DFT results

## N at the Σ5 (001) twist grain boundary in bcc Mo, one segregated atom for every 0.99 nm² of boundary
DFT (r2SCAN) results
remark: not checked against measurements
energy to move an interstitial solute from bulk Mo to the free surface, solute as found on cleavage (negative if bound): -2.78 eV

## disordered RuO2 adlayer on Ru(0001) with surface OH coverage of 3.8 per nm² (model of native RuOx on Ru), HfCl4 adsorbed on a full inhibitor layer of bis(dimethylamino)dimethylsilane (bound by SiMe2(NMe2)2 + H* → SiC4H12N* + C2H7N; 1.9 per nm²), surface cell area 1.57 nm²
r2SCAN+rVV10 results
remark: one patch of a glass that a learned potential made
shortest distance from the molecule's Hf to an inhibitor's N: 2.50 Å
height of the precursor Hf atom above the topmost heavy atom of the undisturbed layer: 2.1 Å
sum of the Bader net atomic charges over the adsorbed molecule: -0.08 e

## wurtzite BeO, beryllium monovacancy (V_Be), -2 charge state, 1 × 10²⁰ defects per cm³, excluding scattering by free carriers, isotropic average
PBEsol (partly with r2SCAN force constants) + T-matrix and Boltzmann transport results
remark: the same calculation in r2SCAN missed its lab check on dopants that give free carriers; the defect's scattering is probably a little low; a lower structure may have been missed; this charge state may not be the stable one
κph at 300 K for a 20 nm phonon-boundary scattering length: 42.6 W/mK
κph at 300 K for a 100 nm phonon-boundary scattering length: 90.0 W/mK
κph at 300 K for a 1000 nm phonon-boundary scattering length: 146 W/mK

## hydrogen interstitial (H_i) in the vicinity of the interface between HfO2/SiO2 and Si0.75Ge0.25(001) coherently strained to silicon, depth 6.6 Å in Si0.75Ge0.25 from interface 4 between its lower (001) face and SiO2, coordinated by 2 Si at q = +1, by 1 Si at q = -1
HISS results
remark: one site in one model; the same calculation in HSE06 missed its lab check
Et − Ev (+1/-1), Si0.75Ge0.25: 0.76 eV